Calculated properties

- monoclinic P21/c HfO2 with 6.25% cation-site Gd doping and 1.56% of O sites vacant for charge compensation, on a (001) polar-phase template at +1% epitaxial strain, in its own energetically favored orientation, one Hf30Gd2O63 quasirandom configuration: r2SCAN+rVV10 average Bader charge of Gd 2.20 e, average Bader charge of Hf 2.72 e, average Bader charge of O -1.36 e
- antipolar o-HfO2 (Pbca) containing 12.5% Gd and 6.25% Ti on a cation basis plus compensating V_O on 3.12% of the O sublattice, relaxed lattice parameters and positions (zero stress), one Hf26Gd4Ti2O62 SQS, no configurational averaging: r2SCAN+rVV10 average Bader charge of Gd 2.21 e, average Bader charge of Hf 2.72 e, average Bader charge of Ti 2.32 e, average Bader charge of O -1.36 e
- tetragonal (P42/nmc) ZrO2 with Gd on 6.25% of the cation sites and compensating vacancies on 1.56% of the O sites, clamped to the polar phase's (111) plane at -3% biaxial strain, in its own lowest orientation, one quasi-random Zr30Gd2O63 cell: r2SCAN+rVV10 (remark: the tetragonal cell is distorted, and is tetragonal only on average) average Bader charge of Gd 2.22 e, average Bader charge of Zr 2.68 e, average Bader charge of O -1.35 e